DFT results

Formula	Case	Theory	Remark	Result
OH-terminated amorphous HfO2 (6.7 OH nm⁻²)	reaction MoCl5 → MoCl4* + Cl* at a full inhibitor layer of acetylacetone (enol) (bound by Hacac + OH* → C5H7O2* + H2O; 3.3 per nm²), in-plane cell area 1.19 nm²	optB88-vdW//r2SCAN+rVV10	not checked against measurements; in the adsorbed product the ligand only bridges to the surface; one patch of a glass that a learned potential made	ΔE_rxn (separated reactants → adsorbed products) 0.38 eV
O-precovered W(110) (θ = 0.5 ML, threefold hollows, 2×1 structure)	reaction HfCp(NMe2)3 → C11H22HfN3* + H* (by C-H scission, on the surface's metal atoms; HfCp(NMe2)3 = (cyclopentadienyl)tris(dimethylamido)hafnium), 1.13 nm² periodic slab, gas held at 10 Pa	transition-state theory on r2SCAN+rVV10	this method missed its lab check on sticking probabilities; crowded by its periodic images	Arrhenius activation energy for reaction from the adsorbed state (250 °C) 0.79 eV; log10 of the prefactor of the reaction from the adsorbed state in s⁻¹ at 250 °C 12.2; log10 of the rate constant of the reverse reaction in s⁻¹ at 250 °C 3.4; base-10 logarithm of the reactive sticking coefficient, 250 °C -1.7
amorphous SiO2 with 4.1 OH per nm²	reaction [C7H5O2]* + Ru(tmm)(CO)3 → [C7H5O2]Ru(tmm)(CO)2* + CO (Ru(tmm)(CO)3 = tricarbonyl(trimethylenemethane)ruthenium) at a full inhibitor layer of benzoic acid (bound by PhCOOH + OH* → C7H5O2* + H2O; 3.4 per nm²), less one molecule per cell,, 1.45 nm² cell	ωB97M-V//r2SCAN+rVV10	not checked against measurements; one patch of a glass that a learned potential made; the slab has a lower form	ΔE_rxn (separated reactants → adsorbed products) 0.33 eV; ΔE_r for non-interacting reactants going to non-interacting products 0.46 eV
bare TiN(100)	reaction RuCpEt(CO)2 → C9H9O2Ru* + H* (by C-H scission, with the H going to the surface's N; RuCpEt(CO)2 = dicarbonyl(cyclopentadienyl)(ethyl)ruthenium), 1.16 nm² cell	r2SCAN+rVV10	this method missed its lab check on barriers	E_a from the adsorbed state 1.64 eV; TS energy relative to separated reactants -0.11 eV
clean (0001) surface of ruthenium	reaction Al(iBu)3 → Al(iBu)2* + iBu* (Al(iBu)3 = triisobutylaluminium) at a full inhibitor layer of butanethiol (bound by BuSH → C4H9S* + ½ H2; 5.7 per nm²), in-plane cell area 1.57 nm²	r2SCAN+rVV10	not checked against measurements; a surface atom is drawn up, over an unknown barrier; the top may be a constrained point on the way into the layer	TS energy relative to separated reactants 7.01 eV